DFT results

Calculations on Tl2O3 (space group R-3c) with DFT (r2SCAN) yield an E_f of -0.76 eV per atom. As measured, Tl2O3 (Ia-3) has a formation enthalpy of -394.6 kJ/mol (298.15 K).

With DFT (r2SCAN), we obtain for CaMg2F6 (space group P-31m) an E_f of -3.95 eV per atom.

Calculations on Ba2PtZn (space group R3m) with r2SCAN+rVV10 yield an E_f of -0.58 eV per atom.

With DFT (r2SCAN), we obtain for Sr4PtO6 (space group R-3c) an E_f of -2.49 eV per atom.